1. potassium tungsten nitride K2W7N12 (P-31m): r²SCAN net spin moment 0.00 Bohr magnetons per atom
2. AgCuAl2S4 (I-4): r²SCAN+rVV10 net spin moment 0.00 Bohr magnetons per atom